Calculated properties

trigonal Ga₃NPSb (No. 156), (112̄0) surface plane, t_film = 5.6 Å by DFT-HSE06 → calculated band gap 1.00 eV
hexagonal CoNbP (No. 189), (101̄0) surface plane, t_film = 15.6 Å by DFT-HSE06 → calculated band gap 0.00 eV
tetragonal CrMo₃Nb₄ (No. 123) by PBEsol+SOC → calculated band gap 0.00 eV
hexagonal GaZr₂ (No. 194), (112̄0) surface plane, t_film = 9.6 Å by HSE12s → calculated band gap 0.00 eV; vs experimental value: bulk GaZr2 (C16, I4/mcm): band gap 0 eV (a metal, no gap)
tetragonal Co₃MoTi₄ (No. 123) by vdW-DF-C09 → calculated band gap 0.00 eV
tetragonal Pd₂YMg (No. 123), (110) surface plane, t_film = 9.5 Å by DFT-HSE06 → calculated band gap 0.00 eV
cubic ZnRhRuV (No. 216), (110) surface plane, t_film = 4.2 Å by DFT-PBEsol → calculated band gap 0.00 eV
Na5SbO5 (C2/m) by DFT-HSE06 → calculated band gap 3.44 eV